Within DFT (PBE), monoclinic Nb2CoFeS2 in #6 (with the lattice vectors of Nb2CoAlS2) is found to have a density of electronic states g(E) within roughly 0.2 eV on either side of the Fermi level of 0.857 states/eV per atom, a spin polarisation of the electronic states near the Fermi level of -11.75 % and a max. atomic spin moment m_s of 2.505 μB.
tetragonal NaLaHf2O6 in #121 was studied in PET-OMat-S (machine-learned potential), where its lowest q = 0 optical phonon frequency ν_opt (minus sign if imaginary) equals -121.3 cm^-1.
Within LDA (VWN), orthorhombic PtPd2 in #63 (remark: doubtful: it includes the strain energy of another functional's geometry) is found to have a total energy with respect to the I4/mmm-ordered phase of -6.173 meV per atom.
Within DFT (PBE), hexagonal Ca3VAl5 in #194 is found to have an atomic volume of 22.7 Å³/atom.